Relaxed structures from a DFT study of interstitial Be at the threading edge (a-type) dislocation in AlN (P63mc)

They can include metastable forms and reference structures, such as a clean host or a free molecule. Learned potentials proposed many of the starting structures, and made any amorphous part.

The defect in the dipole's cell (Al340BeN340, charge -1, net moment 1 μB), relaxed in r2SCAN:
681
Lattice="26.4386 0 -0.0002 1.6211 26.9622 -0.0001 0 0 9.9566" pbc="T T T"
Al 16.396 16.683 0.004
Al 20.871 19.168 0.008
Al 18.01 19.344 0.016
Al 15.039 19.523 0.007
Al 20.013 21.814 0.05
Al 16.83 22.132 0.002
Al 13.684 22.274 -0.001
N 8.978 9.057 1.82
N 22.19 16.294 1.845
N 25.087 16.425 1.829
N 23.609 19.054 1.788
N 26.413 19.337 1.825
N 24.429 21.845 1.818
N 27.556 22.099 1.843
N 22.186 0.134 1.892
N 18.917 0.155 1.904
N 15.591 0.349 1.906
N 25.506 0.279 1.886
N 2.39 0.457 1.886
N 5.699 0.621 1.893
N 12.266 0.567 1.903
N 8.98 0.679 1.899
N 20.564 2.807 1.894
N 23.797 2.831 1.891
N 17.327 2.883 1.9
N 0.64 2.955 1.889
N 3.958 3.127 1.892
N 14.026 3.065 1.903
N 7.318 3.324 1.898
N 10.668 3.297 1.903
N 19.008 5.512 1.894
N 22.179 5.482 1.89
N 25.365 5.532 1.889
N 15.808 5.625 1.901
N 2.157 5.664 1.893
N 12.527 5.84 1.909
N 5.458 5.881 1.902
N 8.974 6.251 1.932
N 20.654 8.194 1.884
N 23.713 8.197 1.88
N 17.614 8.28 1.888
N 26.765 8.291 1.878
N 3.328 8.475 1.874
N 14.625 8.451 1.885
N 11.748 8.728 1.86
N 6.202 8.762 1.852
N 22.184 10.902 1.873
N 19.207 10.963 1.881
N 25.165 10.96 1.868
N 1.676 11.131 1.868
N 16.265 11.129 1.884
N 4.581 11.376 1.865
N 13.364 11.359 1.877
N 7.48 11.617 1.855
N 10.475 11.609 1.86
N 20.712 13.639 1.872
N 23.659 13.628 1.857
N 17.794 13.81 1.884
N 26.585 13.79 1.857
N 3.054 14.026 1.863
N 14.885 14.025 1.885
N 5.982 14.232 1.864
N 11.965 14.228 1.875
N 8.975 14.3 1.868
N 19.304 16.475 1.88
N 1.538 16.684 1.852
N 16.401 16.7 1.893
N 4.477 16.876 1.862
N 13.464 16.882 1.885
N 7.467 16.976 1.87
N 10.477 16.978 1.878
N 20.862 19.145 1.919
N 17.99 19.358 1.9
N 2.913 19.519 1.853
N 15.03 19.538 1.894
N 5.924 19.634 1.869
N 12.015 19.645 1.887
N 8.97 19.678 1.879
N 16.825 22.128 1.9
N 4.25 22.239 1.868
N 7.396 22.326 1.88
N 10.538 22.339 1.889
N 13.677 22.272 1.897
N 22.177 24.349 1.904
N 18.756 24.593 1.91
N 25.588 24.563 1.875
N 2.471 24.763 1.875
N 15.437 24.826 1.906
N 5.736 24.911 1.883
N 8.968 24.988 1.891
N 12.189 24.961 1.898
N 20.059 21.864 1.983
Al 22.217 18.046 2.446
Al 25.073 18.197 2.419
Al 1.49 18.479 2.445
Be 23.654 20.547 2.446
Al 26.087 21.11 2.419
Al 2.721 21.297 2.446
Al 23.971 23.587 2.43
Al 27.307 23.863 2.441
Al 22.18 1.946 2.469
Al 18.935 1.97 2.475
Al 15.644 2.147 2.48
Al 25.461 2.07 2.468
Al 2.332 2.242 2.47
Al 5.666 2.42 2.472
Al 12.313 2.367 2.48
Al 8.988 2.49 2.476
Al 20.586 4.608 2.476
Al 23.779 4.63 2.473
Al 0.569 4.744 2.473
Al 17.386 4.684 2.48
Al 3.846 4.91 2.476
Al 14.132 4.856 2.484
Al 7.218 5.113 2.496
Al 10.786 5.081 2.506
Al 19.106 7.311 2.482
Al 22.183 7.28 2.477
Al 25.268 7.329 2.476
Al 16.054 7.421 2.486
Al 1.898 7.453 2.478
Al 4.896 7.641 2.481
Al 13.06 7.608 2.489
Al 7.714 7.942 2.491
Al 10.224 7.917 2.492
Al 20.678 9.988 2.479
Al 23.691 9.991 2.474
Al 17.687 10.079 2.484
Al 26.69 10.087 2.472
Al 3.209 10.271 2.472
Al 14.738 10.253 2.483
Al 6.11 10.533 2.471
Al 11.836 10.507 2.477
Al 8.975 10.755 2.473
Al 22.183 12.687 2.472
Al 25.162 12.747 2.464
Al 19.209 12.753 2.483
Al 1.664 12.926 2.464
Al 16.278 12.93 2.485
Al 4.576 13.162 2.468
Al 13.367 13.15 2.482
Al 7.493 13.366 2.475
Al 10.455 13.36 2.48
Al 20.703 15.416 2.48
Al 23.668 15.401 2.455
Al 17.793 15.605 2.489
Al 26.594 15.577 2.451
Al 3.059 15.818 2.46
Al 14.882 15.821 2.488
Al 5.994 16.005 2.47
Al 11.949 16.003 2.484
Al 8.973 16.07 2.478
Al 19.354 18.253 2.505
Al 16.458 18.497 2.496
Al 4.444 18.66 2.461
Al 13.496 18.669 2.488
Al 7.456 18.757 2.471
Al 10.485 18.759 2.48
Al 18.308 21.122 2.507
Al 15.207 21.32 2.488
Al 5.843 21.417 2.461
Al 12.09 21.43 2.48
Al 8.969 21.463 2.472
Al 20.377 23.644 2.493
Al 17.032 23.899 2.489
Al 4.138 24.02 2.456
Al 7.367 24.114 2.466
Al 10.571 24.128 2.475
Al 13.78 24.057 2.481
Al 22.173 26.202 2.466
Al 25.5 26.348 2.459
Al 18.834 26.389 2.479
Al 2.389 26.541 2.461
Al 15.506 26.616 2.481
Al 5.696 26.7 2.465
Al 8.97 26.785 2.471
Al 12.222 26.757 2.477
Al 21.186 20.675 3.028
N 23.041 20.701 3.949
N 7.683 7.849 4.342
N 10.256 7.83 4.345
N 8.973 10.724 4.329
N 25.17 12.729 4.35
N 7.5 13.345 4.35
N 23.662 15.379 4.333
N 26.598 15.56 4.337
N 3.069 15.798 4.349
N 22.107 17.995 4.31
N 25.027 18.186 4.294
N 1.472 18.461 4.335
N 26.001 21.101 4.339
N 18.93 1.996 4.388
N 22.181 1.969 4.382
N 25.464 2.098 4.377
N 15.639 2.175 4.392
N 2.334 2.272 4.379
N 5.669 2.447 4.387
N 12.306 2.397 4.395
N 8.986 2.514 4.391
N 20.587 4.621 4.381
N 23.78 4.644 4.377
N 17.388 4.699 4.386
N 0.566 4.763 4.377
N 3.841 4.933 4.382
N 14.133 4.876 4.391
N 7.228 5.143 4.392
N 10.761 5.118 4.396
N 19.11 7.306 4.375
N 22.184 7.278 4.371
N 25.265 7.327 4.368
N 1.883 7.446 4.365
N 16.067 7.41 4.375
N 4.864 7.617 4.359
N 13.089 7.582 4.368
N 20.676 9.974 4.368
N 23.693 9.979 4.362
N 17.679 10.058 4.373
N 26.695 10.072 4.36
N 14.73 10.229 4.372
N 3.214 10.251 4.359
N 6.113 10.503 4.351
N 11.831 10.477 4.359
N 19.193 12.724 4.369
N 22.18 12.666 4.358
N 1.678 12.906 4.353
N 16.257 12.899 4.375
N 4.59 13.14 4.354
N 13.349 13.124 4.37
N 10.444 13.338 4.355
N 20.675 15.373 4.359
N 17.759 15.562 4.377
N 14.859 15.794 4.377
N 6.002 15.989 4.354
N 11.934 15.985 4.368
N 8.97 16.056 4.36
N 19.271 18.188 4.382
N 16.42 18.47 4.384
N 4.438 18.65 4.353
N 13.478 18.655 4.379
N 7.452 18.75 4.363
N 10.477 18.751 4.371
N 18.226 21.117 4.399
N 2.695 21.299 4.356
N 15.181 21.322 4.394
N 5.835 21.422 4.366
N 12.08 21.433 4.383
N 8.964 21.467 4.375
N 20.387 23.64 4.407
N 23.94 23.669 4.351
N 17.027 23.925 4.406
N 27.296 23.882 4.358
N 4.135 24.038 4.368
N 7.366 24.13 4.376
N 10.569 24.143 4.383
N 13.775 24.076 4.393
N 22.16 26.237 4.389
N 18.829 26.418 4.395
N 25.501 26.385 4.375
N 2.39 26.571 4.373
N 15.5 26.648 4.395
N 5.698 26.726 4.378
N 8.97 26.807 4.384
N 12.219 26.782 4.39
Al 23.48 19.057 4.836
Al 24.236 21.854 4.828
Al 12.539 5.847 4.944
Al 5.442 5.889 4.936
Al 8.974 6.306 4.862
Al 8.976 8.999 4.943
Al 26.591 13.781 4.95
Al 25.069 16.428 4.935
Al 1.535 16.669 4.942
Al 26.346 19.316 4.923
Al 2.882 19.506 4.946
Al 27.488 22.091 4.939
Al 25.564 24.578 4.938
Al 2.456 24.778 4.947
Al 18.908 0.179 4.962
Al 22.183 0.154 4.953
Al 25.502 0.302 4.951
Al 15.592 0.372 4.97
Al 2.386 0.481 4.955
Al 5.698 0.642 4.958
Al 12.267 0.588 4.967
Al 8.98 0.697 4.962
Al 20.564 2.821 4.961
Al 23.797 2.848 4.956
Al 17.325 2.902 4.964
Al 0.637 2.977 4.955
Al 14.027 3.087 4.964
Al 3.955 3.152 4.955
Al 7.317 3.347 4.952
Al 10.668 3.322 4.956
Al 19.012 5.519 4.963
Al 22.18 5.489 4.96
Al 25.361 5.543 4.956
Al 15.819 5.632 4.961
Al 2.145 5.676 4.952
Al 20.655 8.19 4.966
Al 23.712 8.195 4.961
Al 17.618 8.271 4.969
Al 26.76 8.287 4.959
Al 14.632 8.435 4.97
Al 3.32 8.463 4.96
Al 6.205 8.727 4.954
Al 11.744 8.694 4.959
Al 19.2 10.948 4.971
Al 22.183 10.894 4.965
Al 25.169 10.953 4.959
Al 1.682 11.118 4.957
Al 16.256 11.109 4.973
Al 13.352 11.336 4.969
Al 4.591 11.356 4.958
Al 7.49 11.589 4.96
Al 10.462 11.58 4.964
Al 20.701 13.619 4.97
Al 23.659 13.621 4.955
Al 17.777 13.784 4.977
Al 3.065 14.008 4.953
Al 14.87 14.003 4.974
Al 5.993 14.213 4.959
Al 11.951 14.208 4.97
Al 8.974 14.285 4.963
Al 22.165 16.278 4.956
Al 19.277 16.435 4.993
Al 16.387 16.677 4.981
Al 4.478 16.862 4.954
Al 13.453 16.865 4.976
Al 7.467 16.966 4.962
Al 10.471 16.967 4.969
Al 17.961 19.335 4.999
Al 15.021 19.526 4.987
Al 5.912 19.629 4.958
Al 12.011 19.639 4.976
Al 8.965 19.674 4.967
Al 16.798 22.132 5.007
Al 4.227 22.243 4.951
Al 7.388 22.332 4.96
Al 10.535 22.345 4.969
Al 13.672 22.277 4.98
Al 22.149 24.386 4.955
Al 18.762 24.607 4.994
Al 15.44 24.846 4.977
Al 5.73 24.927 4.955
Al 8.967 25.002 4.962
Al 12.19 24.976 4.969
Al 20.757 19.065 5.058
Al 19.917 21.809 5.056
N 23.546 19.03 6.715
N 11.747 8.729 6.839
N 6.201 8.762 6.831
N 8.978 9.058 6.799
N 25.166 10.959 6.846
N 1.675 11.132 6.847
N 4.581 11.377 6.843
N 7.48 11.617 6.833
N 10.474 11.609 6.838
N 20.708 13.632 6.849
N 23.659 13.622 6.834
N 26.583 13.793 6.835
N 3.052 14.028 6.841
N 5.981 14.232 6.842
N 8.974 14.301 6.846
N 22.185 16.264 6.821
N 25.075 16.431 6.812
N 1.532 16.687 6.829
N 4.473 16.877 6.841
N 7.465 16.977 6.849
N 26.374 19.334 6.803
N 2.893 19.517 6.831
N 5.915 19.634 6.847
N 24.207 21.837 6.758
N 27.485 22.082 6.833
N 4.228 22.234 6.848
N 22.182 0.134 6.872
N 18.913 0.167 6.881
N 25.502 0.274 6.864
N 15.586 0.361 6.885
N 2.387 0.453 6.865
N 5.698 0.62 6.871
N 12.265 0.568 6.882
N 8.979 0.679 6.878
N 20.565 2.81 6.872
N 23.796 2.83 6.869
N 17.326 2.887 6.879
N 0.638 2.953 6.868
N 3.957 3.126 6.87
N 14.023 3.068 6.881
N 7.317 3.323 6.877
N 10.667 3.297 6.881
N 19.008 5.513 6.873
N 22.18 5.482 6.868
N 25.365 5.531 6.867
N 15.807 5.626 6.88
N 2.156 5.663 6.871
N 12.526 5.841 6.887
N 5.458 5.88 6.88
N 8.974 6.251 6.91
N 20.654 8.194 6.862
N 23.713 8.197 6.858
N 17.614 8.28 6.866
N 26.765 8.29 6.856
N 3.328 8.475 6.853
N 14.624 8.451 6.864
N 22.183 10.9 6.852
N 19.205 10.961 6.859
N 16.265 11.13 6.863
N 13.363 11.359 6.856
N 17.792 13.811 6.865
N 14.884 14.025 6.863
N 11.964 14.228 6.854
N 19.301 16.48 6.875
N 16.397 16.7 6.87
N 13.462 16.881 6.864
N 10.475 16.978 6.856
N 20.877 19.129 6.873
N 17.985 19.361 6.882
N 15.027 19.535 6.875
N 12.013 19.644 6.866
N 8.966 19.678 6.857
N 19.923 21.942 6.87
N 16.812 22.122 6.901
N 7.389 22.325 6.859
N 10.534 22.339 6.868
N 13.673 22.271 6.879
N 22.159 24.366 6.885
N 25.566 24.546 6.854
N 18.742 24.63 6.903
N 2.459 24.753 6.853
N 15.434 24.828 6.885
N 5.731 24.907 6.861
N 8.966 24.987 6.869
N 12.187 24.961 6.877
Al 22.179 1.946 7.447
Al 25.459 2.067 7.446
Al 2.331 2.24 7.448
Al 26.691 10.086 7.45
Al 3.208 10.272 7.45
Al 6.109 10.533 7.45
Al 25.163 12.745 7.443
Al 1.663 12.928 7.442
Al 4.575 13.163 7.446
Al 23.667 15.392 7.435
Al 26.587 15.583 7.429
Al 3.053 15.821 7.438
Al 5.991 16.006 7.449
Al 22.166 18.008 7.426
Al 25.026 18.212 7.391
Al 1.464 18.483 7.422
Al 4.432 18.662 7.439
Al 7.451 18.757 7.449
Al 22.926 20.608 7.449
Al 25.959 21.091 7.381
Al 2.684 21.294 7.422
Al 5.832 21.417 7.439
Al 23.924 23.61 7.413
Al 27.289 23.854 7.423
Al 4.131 24.016 7.434
Al 7.364 24.113 7.445
Al 22.159 26.208 7.445
Al 25.493 26.342 7.436
Al 2.385 26.535 7.439
Al 5.694 26.697 7.443
Al 8.969 26.784 7.449
Al 18.935 1.976 7.454
Al 15.641 2.153 7.459
Al 5.665 2.419 7.45
Al 12.313 2.368 7.459
Al 8.987 2.489 7.455
Al 20.586 4.61 7.454
Al 23.779 4.629 7.451
Al 0.568 4.742 7.451
Al 17.386 4.686 7.458
Al 3.846 4.91 7.455
Al 14.13 4.858 7.463
Al 7.218 5.113 7.474
Al 10.785 5.081 7.485
Al 19.105 7.311 7.46
Al 22.183 7.28 7.456
Al 25.268 7.328 7.454
Al 16.053 7.421 7.465
Al 1.897 7.453 7.456
Al 4.896 7.641 7.459
Al 13.059 7.609 7.467
Al 7.714 7.942 7.469
Al 10.224 7.917 7.47
Al 20.678 9.988 7.458
Al 23.691 9.99 7.452
Al 17.686 10.078 7.463
Al 14.737 10.254 7.462
Al 11.836 10.508 7.456
Al 8.974 10.755 7.451
Al 22.182 12.685 7.45
Al 19.207 12.751 7.462
Al 16.277 12.931 7.464
Al 13.366 13.15 7.46
Al 7.492 13.367 7.454
Al 10.454 13.36 7.458
Al 20.695 15.406 7.459
Al 17.791 15.611 7.471
Al 14.881 15.822 7.465
Al 11.947 16.003 7.462
Al 8.971 16.07 7.456
Al 19.384 18.298 7.487
Al 16.465 18.499 7.475
Al 13.496 18.668 7.466
Al 10.483 18.759 7.458
Al 18.374 21.134 7.47
Al 15.209 21.317 7.469
Al 12.088 21.429 7.459
Al 8.965 21.463 7.45
Al 20.357 23.598 7.458
Al 17.037 23.898 7.462
Al 10.57 24.128 7.453
Al 13.781 24.057 7.459
Al 18.829 26.406 7.461
Al 15.507 26.617 7.459
Al 12.222 26.757 7.455
N 22.184 7.278 9.35
N 25.265 7.327 9.346
N 1.883 7.446 9.343
N 4.864 7.616 9.337
N 13.09 7.583 9.347
N 7.683 7.849 9.32
N 10.256 7.83 9.323
N 20.676 9.975 9.347
N 23.693 9.978 9.341
N 26.696 10.072 9.338
N 3.215 10.251 9.337
N 6.114 10.503 9.329
N 11.832 10.478 9.338
N 8.974 10.724 9.308
N 19.195 12.727 9.348
N 22.182 12.666 9.336
N 25.173 12.726 9.329
N 1.68 12.904 9.331
N 4.591 13.14 9.332
N 13.351 13.126 9.348
N 7.501 13.345 9.328
N 10.445 13.338 9.333
N 20.686 15.375 9.338
N 23.67 15.372 9.314
N 26.605 15.557 9.314
N 3.071 15.798 9.327
N 6.003 15.989 9.333
N 11.938 15.986 9.347
N 8.972 16.056 9.339
N 22.154 17.989 9.307
N 25.04 18.184 9.268
N 1.478 18.462 9.311
N 4.441 18.65 9.33
N 7.455 18.75 9.341
N 10.482 18.751 9.35
N 22.975 20.692 9.266
N 26.001 21.101 9.291
N 2.698 21.298 9.328
N 5.837 21.422 9.343
N 23.948 23.652 9.344
N 27.298 23.884 9.337
N 4.135 24.038 9.346
N 25.501 26.383 9.35
N 2.391 26.571 9.35
N 18.932 1.996 9.368
N 22.181 1.968 9.36
N 25.464 2.098 9.355
N 15.64 2.175 9.371
N 2.334 2.272 9.357
N 5.669 2.447 9.365
N 12.306 2.396 9.373
N 8.987 2.514 9.37
N 20.587 4.621 9.359
N 23.78 4.644 9.355
N 17.388 4.699 9.364
N 0.566 4.763 9.355
N 3.841 4.933 9.36
N 14.133 4.876 9.37
N 7.228 5.143 9.37
N 10.761 5.118 9.375
N 19.11 7.307 9.353
N 16.067 7.41 9.354
N 17.68 10.06 9.351
N 14.732 10.231 9.351
N 16.262 12.905 9.353
N 17.776 15.581 9.358
N 14.868 15.799 9.356
N 19.352 18.24 9.372
N 16.455 18.478 9.368
N 13.491 18.655 9.359
N 18.314 21.134 9.398
N 15.204 21.319 9.376
N 12.088 21.432 9.363
N 8.967 21.467 9.353
N 20.397 23.613 9.407
N 17.033 23.927 9.381
N 7.367 24.13 9.354
N 10.571 24.142 9.362
N 13.779 24.074 9.371
N 22.161 26.231 9.37
N 18.834 26.42 9.379
N 15.502 26.647 9.374
N 5.699 26.726 9.356
N 8.971 26.806 9.362
N 12.22 26.78 9.368
Al 8.974 6.306 9.84
Al 18.912 0.178 9.942
Al 22.185 0.152 9.929
Al 25.503 0.302 9.929
Al 15.593 0.371 9.948
Al 2.387 0.482 9.933
Al 5.699 0.641 9.936
Al 12.268 0.587 9.945
Al 8.981 0.696 9.94
Al 20.565 2.821 9.939
Al 23.797 2.848 9.934
Al 17.326 2.902 9.942
Al 0.637 2.977 9.933
Al 14.027 3.087 9.942
Al 3.955 3.151 9.933
Al 7.317 3.347 9.931
Al 10.668 3.322 9.935
Al 19.013 5.519 9.941
Al 22.18 5.489 9.938
Al 25.361 5.542 9.934
Al 15.819 5.633 9.939
Al 2.145 5.676 9.93
Al 12.54 5.847 9.923
Al 5.442 5.889 9.915
Al 20.655 8.191 9.944
Al 23.712 8.195 9.94
Al 17.618 8.272 9.948
Al 26.761 8.287 9.938
Al 14.632 8.436 9.948
Al 3.32 8.462 9.938
Al 6.205 8.727 9.932
Al 11.745 8.694 9.938
Al 8.976 8.999 9.921
Al 22.184 10.893 9.943
Al 19.201 10.951 9.95
Al 25.17 10.951 9.937
Al 1.683 11.117 9.935
Al 13.353 11.337 9.947
Al 4.591 11.356 9.936
Al 7.49 11.589 9.938
Al 10.463 11.58 9.942
Al 20.704 13.622 9.949
Al 23.662 13.618 9.934
Al 26.593 13.779 9.927
Al 3.066 14.008 9.931
Al 5.993 14.214 9.937
Al 11.952 14.208 9.948
Al 8.975 14.285 9.942
Al 22.178 16.276 9.936
Al 25.077 16.426 9.906
Al 1.538 16.67 9.918
Al 4.48 16.862 9.932
Al 7.468 16.966 9.94
Al 10.474 16.967 9.948
Al 23.524 19.046 9.898
Al 26.356 19.322 9.891
Al 2.887 19.507 9.923
Al 5.914 19.629 9.935
Al 8.968 19.674 9.945
Al 24.276 21.836 9.897
Al 27.492 22.089 9.897
Al 4.229 22.243 9.926
Al 7.39 22.332 9.938
Al 10.54 22.344 9.947
Al 22.166 24.374 9.932
Al 25.568 24.577 9.918
Al 2.458 24.779 9.926
Al 5.731 24.927 9.933
Al 8.969 25.001 9.94
Al 12.192 24.974 9.947
Al 16.258 11.113 9.95
Al 17.783 13.795 9.953
Al 14.873 14.006 9.952
Al 19.303 16.465 9.953
Al 13.458 16.865 9.955
Al 12.019 19.638 9.953
Al 18.765 24.604 9.95
Al 15.444 24.843 9.953
